Calculated properties

According to HSE06, an O vacancy with one H 2.0 Å away (charge 0; as H on metal; the missing O was bonded to 2 In and 2 Zn; the metals nearest to the vacant site are Zn at 1.9 Å, In at 2.0 Å, In at 2.2 Å, Zn at 3.0 Å and Zn at 3.3 Å) in amorphous In-Zn oxide (In:Zn = 1:2) (remark: not checked against measurements; a learned potential made the glass; it may ionize in a larger cell) has an energy relative to the average of the two neighboring charge states (positive if this form is never stable) of 1.06 eV.

At the HSE06 level, interstitial H (charge 0; as H on metal; nearest metals Ga at 1.8 Å, Zn at 2.6 Å, Zn at 2.7 Å, Ga at 2.7 Å and In at 3.1 Å) in amorphous mixed oxide of indium, gallium and zinc in the atomic proportions 5:1:6 (remark: not checked against measurements; a learned potential made the glass) shows a ½[ε(q+1/q) − ε(q/q−1)], positive if this form is never stable, counting only the hydride at -1 of 2.11 eV.

According to HSE06, an O vacancy with one H 3.0 Å away (charge 0; as H on metal; the missing O was bonded to 2 In and 2 Zn; the metals nearest to the vacant site are In at 1.8 Å, Zn at 2.1 Å, Zn at 2.1 Å, Zn at 2.5 Å and Zn at 3.4 Å) in amorphous mixed oxide of indium, gallium and zinc in the atomic proportions 2:1:3 (remark: not checked against measurements; a learned potential made the glass; the structure isn't a minimum in HSE06; a separate and much higher structure than the next lower charge's) has an energy relative to the average of the two neighboring charge states (positive if this form is never stable) of 2.77 eV.

At the HSE06 level, interstitial H (charge 0; as H on metal; nearest metals Zn at 1.7 Å, In at 2.6 Å, In at 2.7 Å, Zn at 3.0 Å and Ga at 3.0 Å) in amorphous mixed oxide of indium, gallium and zinc in the atomic proportions 3:1:2 (remark: not checked against measurements; a learned potential made the glass; the structure isn't a minimum in HSE06) shows a ½[ε(q+1/q) − ε(q/q−1)], positive if this form is never stable, counting only the hydride at -1 of 2.36 eV.